DFT results

Crystal  Space group  Case  Theory  Result
tantalum niobium molybdenum sulfide TaNb2MoS8  P1  point defect Sb_Nb (site 2 of 2), 1 in 4  r2SCAN+rVV10  DOS near EF (about ±0.4 eV) 0.449 states/eV per atom
platinum antimonide Pt7Sb  Fm-3m  neutral point defect V_Pt (next to 10 Pt and 2 Sb), 32-atom cell  DFT (r2SCAN)  DOS near EF (about ±0.4 eV) 0.906 states/eV per atom
intermetallic RhCu2In  P4/mmm  -  vdW-DF-cx  DOS near EF (about ±0.4 eV) 0.289 states/eV per atom
intermetallic Ca4PdIn  C2/c  -  vdW-DF2  DOS near EF (about ±0.4 eV) 0.704 states/eV per atom
intermetallic Nb5Ru  Cmmm  -  OFR2  DOS near EF (about ±0.4 eV) 0.849 states/eV per atom
lanthanum nickel copper germanide La2NiCuGe2  P-6m2  point defect Zr_La, 1 in 8  DFT (r2SCAN)  DOS near EF (about ±0.4 eV) 0.613 states/eV per atom
epsilon-Fe5Al8  -  point defect As_Al (12-fold site), 1 in 16  hybrid DFT (HSE06)  DOS near EF (about ±0.4 eV) 0.276 states/eV per atom; spin polarisation in the vicinity of the Fermi level -9.54 %; M_tot per cell 23.4 μ_B; largest atomic spin magnetic moment 2.863 μ_B
intermetallic TaW5Mo6  Immm  neutral point defect W_Mo (next to 2 Ta and 6 W), 24-atom cell  r2SCAN+SOC  DOS near EF (about ±0.4 eV) 0.429 states/eV per atom
intermetallic Mg2TaPt3  P4/mmm  -  DFT (r2SCAN)  DOS near EF (about ±0.4 eV) 0.402 states/eV per atom
zirconium cobalt silicide Zr2CoSi  Pmc2_1  neutral point defect V_Zr (next to 4 Co and 3 Si), 32-atom cell  DFT (PBEsol)  DOS near EF (about ±0.4 eV) 0.924 states/eV per atom
intermetallic CaAg2  Imma  point defect Hf_Ca, 1 in 8  optB86b-vdW  DOS near EF (about ±0.4 eV) 0.516 states/eV per atom
calcium silicide CaSi3  I4/mmm  -  DFT (LDA)  DOS near EF (about ±0.4 eV) 0.338 states/eV per atom
intermetallic AgAl7  R-3m  -  vdW-DF2  DOS near EF (about ±0.4 eV) 0.356 states/eV per atom
hP16-WB3  -  point defect N_B, 1 in 36  DFT (PBEsol)  DOS near EF (about ±0.4 eV) 0.170 states/eV per atom
aluminum boride AlB2  P6/mmm  point defect Sn_Al, 1 in 8  HSEsol  DOS near EF (about ±0.4 eV) 0.123 states/eV per atom
tantalum tungsten selenide TaW3Se8  Imm2  -  DFT (r2SCAN)  DOS near EF (about ±0.4 eV) 0.267 states/eV per atom
titanium carbide Ti6C5  C2/m  -  hybrid DFT (HSE06)  DOS near EF (about ±0.4 eV) 0.219 states/eV per atom
intermetallic Mn3Fe6Pt2Pd  Pmm2  point defect Al_Pt (next to 6 Fe, 6 Mn, 1 Pd and 1 Pt), 1 in 4  DFT (r2SCAN)  DOS near EF (about ±0.4 eV) 0.661 states/eV per atom; spin polarisation in the vicinity of the Fermi level -53.26 %; M_tot per cell 57.83 μ_B; largest atomic spin magnetic moment 3.807 μ_B
MgCo2B2  I4/mmm  In substituting for Mg, 1 in 5  hybrid DFT (HSE06)  DOS near EF (about ±0.4 eV) 0.128 states/eV per atom
ScHf2NiCu2Al3  Amm2  neutral Sc vacancy, 36-atom cell  MS-B86bl  DOS near EF (about ±0.4 eV) 0.635 states/eV per atom
intermetallic Ba2Au3AgGa4  P-4m2  -  hybrid DFT (HSE06)  DOS near EF (about ±0.4 eV) 0.464 states/eV per atom
Ni3In  Pm-3m  Pt substituting for Ni, 1 in 24  DFT (PBEsol)  DOS near EF (about ±0.4 eV) 1.127 states/eV per atom; spin polarisation in the vicinity of the Fermi level -27.53 %; M_tot per cell 5.559 μ_B; largest atomic spin magnetic moment 0.271 μ_B
intermetallic BaRhAl6  P4/mmm  neutral point defect V_Ba, 32-atom cell  HSE12s+SOC  DOS near EF (about ±0.4 eV) 0.352 states/eV per atom
barium platinum silicide Ba2Pt5Si  I4mm  point defect Pb_Si, 1 in 4  MS1  DOS near EF (about ±0.4 eV) 0.384 states/eV per atom